First-principles data

[DFT-HSE06] Sn3AsTe2, (110)-oriented slab, about 12 Å thick, orientation given in the ordered crystal's axes, with lead in place of the outermost tin: calculated E_g = 0.00 eV
[HISS] Cu2Cr3AsS8 (R-3m): largest single-site spin moment (m_max) = 2.878 μB
[r²SCAN+rVV10] BaNiRuGe2 (I-4m2), (100) surface, 8.1 Å film: surface energy = 1.32 J/m2
[AM05] AlTi2 (P-62m), point defect Ti_{Al}⁰, cell size N_atoms = 36: density of states within about 0.4 eV of the Fermi energy = 0.870 states/eV per atom